DFT results

PBEsol run on Rb₃CuO₂ (space group P2₁/c), +6.75% shear strain between [100] and [010] finished: ⟨d_NN⟩ = 2.286 Å, distance from copper to the closest atom in its first coordination shell = 1.791 Å, d_max from Cu to its first coordination shell = 1.801 Å
PBE run on SiHfCN (space group P4/mmm) finished: lowest zone-center optical phonon frequency (negative if imaginary) = -367.0 cm^-1
PBE run on AlP (space group R-3m) finished: lowest zone-center optical phonon frequency (negative if imaginary) = 89.37 cm^-1
MACE-MPA-0+D3(BJ) (machine-learned potential) run on Sc₂InGaO₆ (space group P3̄m1) finished: lowest zone-center optical phonon frequency (negative if imaginary) = 46.37 cm^-1
RPBE run on ordered WS₀.₅Se₁.₅, nanosheet finished: vacuum work function = 5.0 eV
PBE run on Fe₃CoB₄ (space group Pc) finished: net spin moment = 0.5 μB per atom
PBE run on ordered Zr₀.₅Ti₀.₅Si₂ (space group F222) finished: D(E) averaged from about 0.2 eV below to about 0.2 eV above E_F = 0.364 states/eV per atom
r2SCAN+SOC run on MgO (space group P4/mmm) finished: electron band mass = 0.41 mₑ
MACE-MPA-0 (machine-learned potential) run on ordered Ta₁.₅Nb₁.₅Si (space group R32) finished: volume per atom = 17 A^3/atom
PBE+D3(BJ) run on Cd2PI (space group R3m), +0.75% biaxial strain in the (0001) plane finished: calculated lowest direct band-gap energy E_dir = 0.245 eV
HSE06@PBE run on KAgBrI (space group R3m) finished: calculated electronic band gap = 3.2 eV
MEAM (force field) run on TiN, +3% biaxial strain in the (001) plane, other dimensions held finished: lowest zone-center optical phonon frequency (negative if imaginary) = 461.3 cm^-1
r2SCAN+rVV10 run on SnSSe (space group C2/m), +0.5% uniaxial strain along [010] (remark: doubtful: it includes the strain energy of another functional's geometry) finished: E_strain = 0.496 meV per atom
PBE run on Zr₆CN₅ (space group C2/m), +1% biaxial strain in the (010) plane finished: volume per atom = 12 A^3/atom
MACE-MPA-0 (machine-learned potential) run on InSbSeTe₂, nanosheet finished: formation energy per atom = -0.3 eV/atom
rev-vdW-DF2 run on CaSnCl₄ (space group P4/nmm), at 4 GPa finished: calculated electronic band gap = 2.6 eV
WC run on GdCoNi₄ (space group Cmmm) finished: net spin moment = 1.6 μB per atom
PBEsol run on InAl3P2As2 (space group R3m), at 2 GPa finished: orientationally averaged effective hole mass (harmonic average) = 0.278 mₑ
SevenNet-l3i5 (machine-learned potential) run on CaMnF4 (space group I4/mcm), +2.4% biaxial strain in the (001) plane finished: E_strain = 6.433 meV per atom, average in-plane stress (tensile positive) = 3.096 GPa
PET-OMat-S (machine-learned potential) run on K₃Na₃Cu₆As₄ (space group Cm), -2.25% biaxial strain in the (001) plane finished: E_strain = 1.855 meV per atom, average in-plane stress (tensile positive) = -0.581 GPa
PBE run on LuAuSn (space group F-43m) (remark: without LO-TO splitting) finished: highest-frequency Γ mode without LO–TO splitting = 135 cm^-1
MACE-MPA-0 (machine-learned potential) run on ordered Mg₀.₈Zn₀.₂Se (space group I4/m) finished: formation energy per atom = -1.1 eV/atom
r2SCAN run on Na₂H₈AsPO₁₀ (space group Pm), at 6 GPa finished: lattice parameter along the a axis = 4.965 Å, lattice parameter b = 6.839 Å, lattice parameter c = 5.630 Å, ρ_calc = 2.780 g/cm3, ⟨d_NN⟩ = 1.262 Å, distance from oxygen to the closest atom in its first coordination shell = 0.979 Å
PBE run on TiTaCo₂ (space group P4/mmm) finished: c-axis resistivity scaling figure of merit (ρ_0λ) = 16.25 10⁻¹⁶ Ω m²